Computed values

Compound	Symmetry	Case	Method	Remark	Calculated largest energy gap near the Fermi level [eV]	Calculated E_LUMO − E_HOMO [eV]
Rb5H3Cl2	#12	neutral vacancy on the Cl sublattice, 30 atoms per supercell	DFT-LDA	doubtful: the moment doesn't fit the electron count, so bands are partly filled on this k-mesh	1.839	0.000